Computed values

MoW3Se6Te2 (P3m1, No. 156), +0.75% biaxial strain in the (0001) plane by LDA -> reciprocal of the direction-averaged inverse hole effective mass 0.790 m₀
eskolaite (Cr2O3) by r2SCAN+rVV10 -> maximum site-projected spin moment 2.793 μ_B; vs observed: ordered moment 2.8 μB (for Cr, 4.2 K)
Al3NiPtIr (P4mm, No. 99) by r2SCAN -> electronic density of states near the Fermi level (within about 0.2 eV) 0.293 states/eV per atom
LiLaRu2O6 (Imm2) by PBEsol (remark: doubtful) -> heat of formation -1.82 eV per atom
AuIrLi (Imma, No. 74) by PET-OMat-S (machine-learned potential) -> lowest Γ-point phonon frequency excluding acoustic modes (imaginary reported as negative) 28.35 cm^-1
NiCo2FeB4 (Pm, No. 6), -4.5% biaxial strain in the (100) plane by PBE -> electronic density of states near the Fermi level (within about 0.2 eV) 0.275 states/eV per atom, spin polarization around the Fermi energy -21.57 %, maximum site-projected spin moment 0.266 μ_B, mean in-plane normal stress in the tension-positive convention -23.88 GPa
MoWSe4 (P-3m1, No. 164), -1.5% uniaxial strain along [11-20], other dimensions held by PBE+D3(BJ) -> E(ε) − E(0) 2.921 meV atom⁻¹, uniaxial stress σ (positive in tension) -3.093 GPa
SnMo2WSe8 (P-6m2, No. 187) by PBE+D3(BJ) -> heat of formation -0.44 eV per atom